Simulation summary

DFT (PBEsol) run on single Sn adatom on the Ti(0001) surface (remark: the program warned about an electronic state) finished: nearest-neighbour distance to Ti at the saddle point for the most facile hop = 2.63 Å, elevation above the unadsorbed surface's outermost atom at the activated state of the easiest hop = 2.12 Å, unsigned Hirshfeld spin moment of the adatom in the transition state for the easiest hop = 0.02 μ_B